Calculated properties

At the MACE-MPA-0 (machine-learned potential) level, SnGe3Si2N8 in Pm shows a Hill-averaged shear modulus G_H of 63.92 GPa, an isotropic Young's modulus in the Voigt–Reuss–Hill (VRH) scheme of 169.6 GPa, a Poisson's ratio (Hill) of 0.327, a Vickers hardness H_V from an empirical formula of 9.652 GPa, a longitudinal wave speed c_L in a polycrystal of 7.223 km/s and a v_t (polycrystal) of 3.665 km/s.
Experiment gives InP (F-43m) a shear modulus of 33 GPa and a Young's modulus of 95 GPa (polycrystal). At the PBE level, cubic InP in F-43m shows a Hill-averaged shear modulus G_H of 31.33 GPa, an isotropic Young's modulus in the Voigt–Reuss–Hill (VRH) scheme of 79.94 GPa and an energy relative to wurtzite of -5.71 meV atom⁻¹.
According to PBE, LiFeF4 in Cmmm (remark: not the ground state) has a Hill-averaged shear modulus G_H of 29.61 GPa, an isotropic Young's modulus in the Voigt–Reuss–Hill (VRH) scheme of 74.85 GPa, a maximum atom-resolved spin moment of 4.165 μ_B, a Poisson's ratio (Hill) of 0.264, a longitudinal wave speed c_L in a polycrystal of 5.242 km/s and a v_t (polycrystal) of 2.968 km/s.
At the GFN1-xTB (tight binding) level, zinc blende SiGe shows a Hill-averaged shear modulus G_H of 39.32 GPa, an isotropic Young's modulus in the Voigt–Reuss–Hill (VRH) scheme of 100.7 GPa, a structural energy difference relative to the Pmm2 form of 14.34 meV atom⁻¹, a Poisson's ratio (Hill) of 0.280 and a Vickers hardness H_V from an empirical formula of 5.937 GPa.
According to SevenNet-0 (machine-learned potential), PbSnMoO6 in P312 has a Hill-averaged shear modulus G_H of 28.18 GPa, an isotropic Young's modulus in the Voigt–Reuss–Hill (VRH) scheme of 75.37 GPa, a c11 of 161.4 GPa, a c12 of 94.94 GPa, a c13 of 51.29 GPa and a c33 of 70.67 GPa.
At the r2SCAN level, SnSiGe2 in P-4m2 (remark: doubtful: differences from other cells or methods may come from unequal k-meshes, smearings or other settings) shows a Hill-averaged shear modulus G_H of 47.02 GPa, an isotropic Young's modulus in the Voigt–Reuss–Hill (VRH) scheme of 114.5 GPa, a c11 of 137.5 GPa, a c12 of 19.56 GPa, a c13 of 44.31 GPa and a c33 of 116.5 GPa.
According to PBEsol, KYF4 in R-3m has a Hill-averaged shear modulus G_H of 29.55 GPa, an isotropic Young's modulus in the Voigt–Reuss–Hill (VRH) scheme of 75.09 GPa, a c11 of 110.3 GPa, a c12 of 47.84 GPa and a c13 of 29.64 GPa.
According to PBEsol, Ga3AlP3Sb in P3m1 (at the lattice parameters of Ga3AlAs3Sb) has a Hill-averaged shear modulus G_H of 35.54 GPa, an isotropic Young's modulus in the Voigt–Reuss–Hill (VRH) scheme of 84.91 GPa, a c11 of 93.02 GPa, a c12 of 27.71 GPa, a c13 of 13.45 GPa and a c33 of 122.3 GPa.